## YIr2Si2 (I4/mmm)
r²SCAN, with independent particles results
extinction coefficient k of the film at 193 nm: 1.97
film RI at 193 nm: 2.02
thickness needed to block 193 nm light to OD 3: 53 nm

## Y2Zr2N3 (C2/m)
r²SCAN, with independent particles results
extinction coefficient k of the film at 193 nm: 1.36
film RI at 193 nm: 2.04
thickness needed to block 193 nm light to OD 3: 77 nm

## Pd2Bi (Cmc2_1)
r²SCAN, with independent particles results
extinction coefficient k of the film at 193 nm: 1.78
film RI at 193 nm: 1.37
thickness needed to block 193 nm light to OD 3: 62 nm

## Bi3Te2Se2 (C2/m)
r²SCAN, with independent particles results
extinction coefficient k of the film at 193 nm: 1.03
film RI at 193 nm: 1.00

## Sc2Mg2Zr (I4/mmm)
r²SCAN, with independent particles results
extinction coefficient k of the film at 193 nm: 1.83
film RI at 193 nm: 0.66

## BaCu8P4 (I4/m)
r²SCAN, with independent particles results
extinction coefficient k of the film at 193 nm: 1.61
film RI at 193 nm: 1.74

## YInO3 (P63cm)
r²SCAN with the gap of HSE06, with independent particles results
extinction coefficient k of the film at 193 nm: 0.38
film RI at 193 nm: 2.09

## Hf3CBi (Cmcm)
r²SCAN+rVV10, with independent particles results
extinction coefficient k of the film at 193 nm: 2.17
film RI at 193 nm: 1.98

## Bi4TeSe2 (R-3m)
r²SCAN+D4, with independent particles results
extinction coefficient k of the film at 193 nm: 1.36
film RI at 193 nm: 0.96

## MnPd6Zn5 (Cmmm)
r²SCAN, with independent particles results
extinction coefficient k of the film at 193 nm: 1.61
film RI at 193 nm: 1.41
thickness needed to block 193 nm light to OD 3: 68 nm

## hexagonal Sb2Te (P-3m1)
r²SCAN+D4, with independent particles results
extinction coefficient k of the film at 193 nm: 1.49
film RI at 193 nm: 1.04

## Ba7In3O2 (Cmmm)
r²SCAN, with independent particles results
extinction coefficient k of the film at 193 nm: 0.99
film RI at 193 nm: 0.93

## Mg2ZrCu (I4/mmm)
r²SCAN, with independent particles results
extinction coefficient k of the film at 193 nm: 2.30
film RI at 193 nm: 0.80
thickness needed to block 193 nm light to OD 3: 50 nm

## NaC10NF14 (P-1)
r²SCAN with the gap of HSE06, with independent particles results
extinction coefficient k of the film at 193 nm: 0.14
film RI at 193 nm: 1.22

## NpIn3 (Pm-3m)
r²SCAN, with independent particles results
extinction coefficient k of the film at 193 nm: 2.29
film RI at 193 nm: 0.95
thickness needed to block 193 nm light to OD 3: 49 nm

## ZnGaAlS4 (I-4)
r²SCAN with the gap of HSE06, with independent particles results
extinction coefficient k of the film at 193 nm: 1.42
film RI at 193 nm: 3.06